DFT results

rhombohedral Ag2TcI6 in R-3, No. 148 was studied in r2SCAN+rVV10, where its magnetic moment per atom equals 0.00 Bohr magnetons per atom.
Within DFT-r2SCAN, MnFe5 in Cm is found to have a magnetic moment per atom of 2.94 Bohr magnetons per atom.
monoclinic K3RuCl6 in P2_1/c, No. 14 was studied in r2SCAN+rVV10, where its magnetic moment per atom equals 0.10 Bohr magnetons per atom.
Within r2SCAN+rVV10, trigonal CsPuCl6 in P-31c, No. 163 is found to have a magnetic moment per atom of 0.00 Bohr magnetons per atom.